Q: What does RPA+ on HSE06's orbitals give for Ag hopping between interstitial positions in Y$_2$O$_3$ (yttrium sesquioxide) (bixbyite, +1 charge state) (remark: this method missed its lab check)?
A: The migration barrier (in all three dimensions) is 0.51 eV.

Task: estimate the DFT-HSE06 result for a Ca-on-Ge antisite defect in Ca$_5$Ge$_3$O$_{11}$ (P-1) (site 2i at 0.45 0.43 0.27).
Answer: transition level above valence band (+3/+2) 0.30 eV, transition level below conduction band (+3/+2) 4.89 eV, transition level above valence band (+2/0) 1.61 eV, transition level below conduction band (+2/0) 3.58 eV, transition level above valence band (0/-1) 2.18 eV and transition level below conduction band (0/-1) 3.01 eV

Q: What does DFT-r2SCAN give for Si hopping between interstitial positions in MoS$_2$ (moly disulfide) (P6$_3$/mmc) (bulk 2H, neutral)?
A: The migration barrier (within the (0 0 1) plane) is 0.81 eV and the upper bound on the migration barrier (in all three dimensions) is 2.47 eV.

Q: What does DFT-r2SCAN give for a (100) slab of F$_3$Ge (Fm-3m) (terminated by F over Ge$_2$F$_4$, from the bulk band edges)?
A: The ionization potential is 8.60 eV.

Q: What does DFT-HSE06 give for the antifluorite K2PtCl6 (110) surface (2 Cl termination above K2PtCl2, from the bulk band edges)?
A: The ionization potential is 8.21 eV.

Q: What does DFT-HSE06 give for the Li–N complex (Li$_{Zn}$–N$_{O}$) in InGaZnO$_4$ (indium gallium zinc oxide) (P2/m) (an ordered alloy) (remark: the host may rearrange around Li_Zn–N_O(+6); Li_Zn–N_O(+6) may not be converged; Li_Zn–N_O(+4) has rearranged away from the named sites; Li_Zn–N_O(+4) may not be converged)?
A: The transition level above valence band (+6/+4) is 0.30 eV and the transition level below conduction band (+6/+4) is 2.68 eV.

Q: What does r2SCAN with HSE06 band edges give for interstitial Zn in 10H-ZnS (P63mc) (in the growth that favours it most) (remark: further charges may be stable)?
A: The formation energy with Fermi level in mid gap is 2.09 eV.

Task: estimate the DFT-HSE06 result for O on Sb's site in Zn2Si2SbAs3 (C2).
Answer: transition level above valence band (+1/-1) 0.98 eV and transition level below conduction band (+1/-1) 0.40 eV

Q: What does DFT-r2SCAN give for an isolated Al solute atom in Co$_2$N (dicobalt nitride) (Pnnm) (remark: it replaces Co)?
A: The heat of solution at saturation is 2.44 eV and the change of volume is 3.3 Å³ per solute atom.

Task: estimate the r2SCAN with HSE06 band edges result for interstitial Co in beta-gallium sesquioxide (remark: further charges may be stable).
Answer: unpaired electrons (charge +4) 1, unpaired electrons (charge +3) 4, unpaired electrons (charge +2) 3, unpaired electrons (charge +1) 2 and unpaired electrons (charge 0) 1

Task: estimate the DFT-HSE06 result for a (001) slab of ordered Sr$_{0.5}$Ca$_{0.5}$O$_2$ (C2/m) (terminated by O over Ca, from the bulk band edges).
Answer: electron affinity 0.62 eV

Task: estimate the DFT-r2SCAN result for the (001) surface of NiRu3Al4 (Pmmm) (ending in NiAl over Ru).
Answer: work function 4.80 eV

Task: estimate the r2SCAN with HSE06 band edges result for a missing N atom in BN$_3$Sr$_3$ (P4/mmm) (site 1c at 0.5 0.5 0) (remark: further charges may be stable).
Answer: emission width at 300 K (hole capture at charge +1) 0.37 eV

Q: What does r2SCAN+rVV10 with HSE06 band edges give for a missing Ga atom in Bi$_3$GaS$_6$ (Cmc2$_1$) (in the growth that favours it most) (remark: further charges may be stable)?
A: The formation energy with Fermi level in mid gap is 1.16 eV.

Task: estimate the r2SCAN+rVV10 result for C4H5ErN2O7S (P21/c).
Answer: layer spacing in the crystal 10.51 Å and shortest contact between layers 2.20 Å

Q: What does DFT-r2SCAN give for a (110) slab of O$_{13}$P$_4$Y$_2$ (C222$_1$) (terminated by O (out of YPO$_2$) over O, YPO (out of YPO$_2$) and O)?
A: The outer atoms move out from slab middle (O) is -0.11 Å.